Simulation summary

* ordered In$_{0.8}$Ga$_{0.2}$As$_{0.2}$Sb$_{0.8}$ (100) surface (I$\bar{4}$m2), 9.0 Å slab: r2SCAN calculated E$_{gap}$ 0.78 eV
* ordered Rb$_{0.5}$Na$_{0.5}$Mg$_{0.5}$Cd$_{0.5}$Bi (Pmm2): GAM B$_{0}$ 14 GPa
* La$_{5}$PtZn$_{4}$ intermetallic (P4/mmm): vdW-DF2 (remark: doubtful: it includes the strain energy of another functional's geometry) ΔH$_{f}$ -0.56 eV atom⁻¹
* strontium ruthenium rhodium silicide (Sr$_{2}$RuRhSi$_{2}$) (P$\bar{4}$m2), neutral interstitial B ($\mathrm{B_{i}}$), 24-site supercell: HISS average DOS within approximately ±0.4 eV of the Fermi level 0.296 states/eV per atom
* Nb$_{5}$Pt$_{4}$Cu intermetallic (P4/mmm), (110) facet, 5.9 Å slab: SG4 (remark: doubtful: it includes the strain energy of another functional's geometry) surface energy per unit area 2.61 J/m2
* CaLaCd$_{2}$ intermetallic (Fm$\bar{3}$m), Sc substituting for Ca ($\mathrm{Sc_{Ca}}$), 12.5% Sc substitution: r2SCAN average DOS within approximately ±0.4 eV of the Fermi level 0.678 states/eV per atom
* TiCu$_{2}$Al intermetallic (P6$_{3}$/mmc), neutral Ti-on-Al antisite ($\mathrm{Ti_{Al}}$), 32-site supercell: HSE06 average DOS within approximately ±0.4 eV of the Fermi level 0.383 states/eV per atom
* ordered RuGe$_{0.5}$Sn$_{0.5}$ (P4/mmm), neutral Ru-site vacancy ($\mathrm{V_{Ru}}$), 32-atom supercell, elemental reference states: PET-OMat-S (machine-learned potential) E$_{f}$ 0.65 eV
* Co$_{2}$Pt intermetallic, (001) slab, roughly 11 Å in thickness, outermost Co sites occupied by Rh: PBEsol+SOC vacuum work function 5.30 eV
* AgLiCdSiSe$_{2}$S$_{2}$ (P1): PBEsol electron band mass 0.20 mₑ
* titanium niobium tantalum carbide (TiNb$_{2}$TaC$_{4}$) (P4/mmm): MACE-MPA-0 (machine-learned potential) G$_{Hill}$ 203.3 GPa, Hill-averaged Young's modulus 505.1 GPa, C11 677.8 GPa, C12 156.5 GPa, C13 150.6 GPa, C33 665.7 GPa
* Ti6CuTe2 (P-62m), (10-10) surface, 6.1 Å film: PET-MAD-S 1.6 (machine-learned potential) surface energy per unit area 1.38 J/m2
* Si$_{2}$CGe (010) surface (C2/m), 8.8 Å slab: PBEsol avg. NN distance r$_{NN}$ 1.934 Å, extent of the slab's atomic coordinates along the surface normal 8.294 Å, separation of the closest pair of atoms 1.363 Å
* titanium gallium carbide (Ti$_{3}$GaC) (Cmmm): r2SCAN average DOS within approximately ±0.4 eV of the Fermi level 0.631 states/eV per atom
* Sc6IrAg5 (Cmmm), (010) surface, 21.4 Å film: PET-OMAD-S (machine-learned potential) surface energy per unit area 1.14 J/m2
* NiCu2Si (I-4m2), (100) surface, 5.4 Å film: PBEsol vacuum work function 4.85 eV
* Ti2N2S (P63/mmc): PBEsol average DOS within approximately ±0.4 eV of the Fermi level 0.059 states/eV per atom
* BaPd$_{2}$Ag$_{4}$ intermetallic (I4/mmm), (100) facet, 10.5 Å slab: HSE06 average DOS within approximately ±0.2 eV of the Fermi level 0.238 states/eV per atom
* In3Al2AsSb4 (C2), P substituting for Sb (site 3 of 4), 1 in 12: HSE06 calculated largest gap near E$_{F}$ 0.808 eV, calculated E$_{LUMO}$ − E$_{HOMO}$ 0.808 eV
* Pd$_{2}$Au$_{4}$In$_{3}$ intermetallic, (001) slab, thickness ≈ 8 Å, indices referred to the ordered cell, Sn substituted for the outermost In: sX-LDA average DOS within approximately ±0.2 eV of the Fermi level 0.298 states/eV per atom
* indium aluminum carbide (InAl$_{2}$C) (P6$_{3}$/mmc), Ga substituting for In ($\mathrm{Ga_{In}}$), 1-in-8 replacement: LDA average DOS within approximately ±0.4 eV of the Fermi level 0.175 states/eV per atom
* Sc$_{2}$Mn$_{3}$Al intermetallic (R$\bar{3}$m), Mg substituting for Sc ($\mathrm{Mg_{Sc}}$), 1-in-8 replacement: r²SCAN+SOC average DOS within approximately ±0.4 eV of the Fermi level 0.843 states/eV per atom
* T′-La2CuO4 (I4/mmm), K substituting for La, 1 in 10: r2SCAN cell length a 3.972 Å, unit cell dimension c 12.85 Å, mean dopant-site bond length (CN = 4) 2.587 Å, relative change in volume per atom 0.846 %
* AgTeCl3F3 (Fmm2): PBEsol+D3(BJ) average DOS within approximately ±0.4 eV of the Fermi level 0.167 states/eV per atom
* Rh$_{2}$AgAu$_{3}$Zn$_{6}$ intermetallic (I4mm): r2SCAN average DOS within approximately ±0.4 eV of the Fermi level 0.248 states/eV per atom, G$_{Hill}$ 40.27 GPa, Hill-averaged Young's modulus 110.2 GPa, mixing energy relative to RhAu$_{2}$Zn$_{3}$ and RhAg$_{2}$Zn$_{3}$ in the P4/mmm structure -8.772 meV/atom, isotropic Poisson ratio (VRH) 0.369, aggregate compressional wave velocity V$_{P}$ 3.998 km/s
* strontium gold gallium germanide (Sr$_{2}$Au$_{4}$Ga$_{3}$Ge) (C222), Zn substituting for Ga ($\mathrm{Zn_{Ga}}$) (4-fold site), 1-in-9 replacement: vdW-DF2 (remark: doubtful: it relaxed to a cell whose proportions differ from the given one's by over 8%) substitutional energy -0.08 eV
* LaPdSn$_{2}$ intermetallic (Cmcm), (100) facet, 9.0 Å slab: HISS calculated E$_{gap}$ 0.00 eV
* Y$_{2}$IrRh intermetallic (P4/mmm), neutral Y-on-Ir antisite ($\mathrm{Y_{Ir}}$), 32-atom supercell, elemental reference states: LDA (remark: doubtful: it includes the strain energy of another functional's geometry) E$_{f}$ 1.87 eV
* zirconium selenide (Zr$_{3}$Se), (110) slab, ~8 Å thick: PBEsol average DOS within approximately ±0.2 eV of the Fermi level 1.065 states/eV per atom
* zirconium palladium silicide (Zr$_{2}$PdSi$_{2}$) (Immm), neutral Si-site vacancy ($\mathrm{V_{Si}}$), 35-site supercell: PBEsol average DOS within approximately ±0.4 eV of the Fermi level 0.641 states/eV per atom
* MgNbOsGa intermetallic (F$\bar{4}$3m): MS1 reciprocal of the direction-averaged inverse hole effective mass 0.446 mₑ
* ordered Ga$_{0.25}$Al$_{0.75}$Sb (P3m1), neutral Sb-site vacancy ($\mathrm{V_{Sb}}$) (site 1 of 4), 32-site supercell: HSE06 (remark: doubtful) cell spin magnetic moment 0.500 μB, highest spin moment of any atom 0.037 μB